Computed values

Within rev-vdW-DF2, the band of the Hf-N stretch of N bonded to two C and Hf (mixed with the rock of CH3 bonded to C; rock of CH3 bonded to N; the higher in wavenumber of 2 such; 2 modes per cell) at the reacting site after the step N-H* + Hf(NEtMe)4 → N-Hf(NEtMe)3* + HNEtMe on α-cristobalite SiO2(101) surface with 4.9 NH2/nm² (supercell cross-section 1.6 nm²) (remark: such values missed their lab check in r2SCAN+rVV10; one of several forms of this termination; the product may have lower forms) is found to have a harmonic wavenumber (intensity-weighted mean) of 553 cm-1. Ni(C2H5)Cl(a) → Ni(C2H4)Cl(a) + H(a) on the Al-terminated (100) face of NiAl was studied in rev-vdW-DF2 (remark: this method missed its lab check; the barrier may be too low, as DFT didn't follow the whole path), where its activation barrier from the adsorbed reactant equals 0.33 eV. bare ZrO2(001) (monoclinic, rearranged, 2.8 HBr adsorbed per nm²) (1.07 nm^2 surface supercell) was studied in rev-vdW-DF2//r2SCAN+rVV10 (remark: a rebuilt layer, which a real surface needn't reach), where its shift of the vacuum level from the unmodified surface (against the potential deep in the slab) equals 0.06 eV. Nb_6 on single-layer MoTe2 (lowest-energy structure found, unreacted with the surface) was studied in rev-vdW-DF2 (remark: the same calculation in r2SCAN+rVV10 missed its lab check; rests on an intact structure that is metastable against reacting with the surface), where its binding energy per atom against isolated adatoms (positive if bound) equals 2.64 eV, its energy to detach one atom as an isolated adatom equals 3.38 eV and its energy to split into adsorbed clusters of 4 and 2 atoms equals 4.74 eV. Within HSE06 on r2SCAN geometries, an O atom (bonded to 1 In and 3 Zn; 3.96 Å from the defect) at interstitial H (charge -1; as a hydroxyl; nearest metals Zn at 2.3 Å, Zn at 2.4 Å, Zn at 2.5 Å, Zn at 2.5 Å and Zn at 2.5 Å) in amorphous indium-zinc oxide (1:3 In:Zn) (remark: such values missed their lab check; a learned potential made the glass; it may ionize in a larger cell; metals trap two of the electrons, and in HSE06 such forms are almost never as stable as charge +1) is found to have a quadrupole coupling C_Q of ¹⁷O of -2.56 MHz. A Cr_Zn center in ordered Mg0.125Zn0.875Se in F-43m (alloy with ordered site occupancy, 4b crystallographic site with 4 adjacent selenium atoms, 2.47 Å away on average) was studied in r2SCAN with HSE06 band edges (remark: less sure for a partly filled d or f shell; the host's gap may be too narrow; this method missed its lab check), where its transition level above valence band (+1/0) equals 0.85 eV, its transition level below conduction band (+1/0) equals 1.65 eV, its transition level above valence band (0/-1) equals 2.09 eV and its transition level below conduction band (0/-1) equals 0.41 eV. Within HSE06 on r2SCAN geometries, an In atom (bonded to 6 O; to 5 O without the defect; 3.87 Å from the defect) at interstitial H (charge -1; as H on metal; nearest metals In at 1.9 Å, In at 1.9 Å, In at 2.5 Å, In at 3.1 Å and In at 3.4 Å) in amorphous In-Zn oxide (In:Zn = 2:1) (remark: such values missed their lab check, which had only other elements; a learned potential made the glass; the structure isn't a minimum in HSE06; usually not the lowest form at this charge; includes a lasting rearrangement of the glass) is found to have a quadrupole coupling C_Q of ¹¹⁵In of 245 MHz. Within DFT-r2SCAN, an O atom (bonded to 4 Zn; 3.96 Å from the defect) at an O vacancy (charge 0; the missing O was bonded to 2 In and 2 Zn; nearest metals Zn at 1.6 Å, In at 1.9 Å, In at 2.4 Å, Zn at 2.6 Å and Ga at 3.3 Å) in a-InGaZnO (In:Ga:Zn = 1:1:2) (remark: such values missed their lab check; a learned potential made the glass) is found to have a quadrupole coupling C_Q of ¹⁷O of -1.77 MHz and a field-gradient asymmetry η of 0.76. Within DFT-HSE06, a Ni_B center in boron nitride in F-43m (charge -1, spin 1, about Cs symmetry, nucleus: N with 3 B at 1.49 to 1.51 Å and 1 Ni at 1.81 Å, 1.81 Å from the atom with the most spin) is found to have a net p spin on the atom (in its PAW sphere) of 0.062 electrons. Within r2SCAN+rVV10, an individual Zn adatom at the Ru(0001) B-step with triangular microfacets (remark: this method missed its lab check on metal adatoms; the slab's magnetism may be an artefact) is found to have an adsorption energy at the step's foot, from the free atom (negative if bound) of -2.579 eV. Vanadium incorporated on the Si sublattice in β-silicon nitride in P63/m (charge -1, spin 1, about Cs symmetry, nucleus: V with 4 N at 1.88 to 1.94 Å, part of the defect and with the most spin) was studied in r2SCAN on HSE06 geometries (remark: not checked against measurements), where its quadrupole coupling eQVzz/h of ⁵¹V equals 2.01 MHz. Within rev-vdW-DF2, Co/Si-terminated CoSi2(110) with adsorbed CH3CH2CCHCCHCH is found to have a net Bader charge on the adsorbate of -2.25 e, a work function change on adsorption (one adsorbate per 1.21 nm²) of -0.69 eV and a highest harmonic wavenumber of the adsorbate of 3010 cm-1. An O atom (bonded to 1 In and 3 Zn; 3.94 Å from the defect) at an O vacancy (charge +2; the missing O was bonded to 2 In and 2 Zn; nearest metals Zn at 2.3 Å, Zn at 2.4 Å, In at 2.4 Å, In at 2.7 Å and Zn at 2.9 Å) in amorphous indium-zinc oxide (1:5 In:Zn) was studied in DFT-r2SCAN (remark: such values missed their lab check; a learned potential made the glass), where its quadrupole coupling C_Q of ¹⁷O equals -3.35 MHz and its field-gradient asymmetry η equals 0.60. Within ωB97M(2) with measured sublimation enthalpies, the reaction Ir(C2H4)2(acac)(g) + 21/4 O2(g) → Ir(s) + 2 C2H4(g) + 4 CO2(g) + CO(g) + 7/2 H2O(g) (acac: acetylacetonate) (remark: the same calculation in ωB97M-V missed its lab check) is found to have a reaction enthalpy at 298 K of -21.56 eV. Within DFT-r2SCAN, cleavage along a (100) plane doped with Li at Mo sites in molybdenum in Im-3m (1 Li per 4 primitive in-plane unit cells (planar density 2.52 × 10¹⁴ cm⁻²), electrically neutral cell, fracture plane between layers initially 1.58 Å apart) (remark: r2SCAN probably overstates the clean faces' magnetism) is found to have a rigid separation energy (at a rigid opening of 2.2 Å) of 5.413 J/m² and a rigid separation energy (rigidly separated, far apart) of 6.453 J/m². Within DFT-r2SCAN, the (Ti_Si–P_Si) defect complex in 4H-silicon carbide (4H phase, q = +1, Si lattice site with 4 Si–C distances of 1.88–1.89 Å) (remark: such values missed their lab check) is found to have an initial-state C 1s binding-energy shift from the perfect crystal (one atom 1.1 Å from the defect's centre) of 0.73 eV, an initial-state C 1s binding-energy shift from the perfect crystal (mean over 2 atoms 2.4 Å from the defect's centre) of 1.21 eV, an initial-state C 1s binding-energy shift from the perfect crystal (mean over 2 atoms 2.5 Å from the defect's centre) of 0.09 eV, an initial-state Si 2p binding-energy shift from the perfect crystal (mean over 4 atoms 2.7 Å from the defect's centre) of 0.49 eV, an initial-state C 1s binding-energy shift from the perfect crystal (one atom 3.2 Å from the defect's centre) of 1.11 eV and an initial-state C 1s binding-energy shift from the perfect crystal (one atom 3.4 Å from the defect's centre, the lower in value of 2 sorts there) of 0.00 eV.